First-principles data

Formula & System & Theory & Remark & I$_{IR}$ per cell (E ⊥ surface) [km/mol] \\
\hline
amorphous SiO$_2$ with a surface OH density of 4.1 nm⁻² & band of the Si-O stretch of OH bonded to Si (mixed with the bend of OH bonded to Si; motion of the slab's own bonds; the highest in wavenumber of 3 such; one mode per cell) at the reacting site after the step (O)2Hf(NEtMe)2* + H2O → (O)2Hf(NEtMe)(OH)* + HNEtMe (earlier: Hf(NEtMe)4 binds at O-H and loses NEtMe as HNEtMe, then the grafted group loses NEtMe as HNEtMe to another O-H), simulation cell of 1.5 nm² & rev-vdW-DF2 & not checked against measurements; one small patch, and a learned potential made the glass; the product may have lower forms & 0.7 \\